* RuCo<sub>2</sub>Ni<sub>3</sub>Al<sub>6</sub> (P2/m, monoclinic), Al-site In (In<sub>Al</sub>) (site 2 of 3), 16.7% In substitution: DFT-HSE06 near-Fermi-level density of states (DOS, window half-width ≈ 0.4 eV) 0.254 states/eV per atom, spin polarization near the Fermi level -0.65 %, net spin magnetic moment per cell 2.551 μ_B, maximum site-projected spin moment 1.503 μ_B
* TaCu<sub>3</sub> (P4/mmm, tetragonal), neutral Cu vacancy (V<sub>Cu</sub>) (8-fold site), 32-atom host supercell: DFT-HSE06 near-Fermi-level density of states (DOS, window half-width ≈ 0.4 eV) 0.491 states/eV per atom
* Zr<sub>2</sub>InN MAX phase, N-site Cl (Cl<sub>N</sub>), 1 of 8 replaced: DFT-PBEsol near-Fermi-level density of states (DOS, window half-width ≈ 0.4 eV) 0.431 states/eV per atom
* V<sub>4</sub>CrFe<sub>3</sub> (P4/mmm, tetragonal), neutral Cr vacancy (Vac<sub>Cr</sub>), 32-atom host supercell: DFT-PBEsol near-Fermi-level density of states (DOS, window half-width ≈ 0.4 eV) 1.175 states/eV per atom, spin polarization near the Fermi level 27.30 %, maximum site-projected spin moment 0.923 μ_B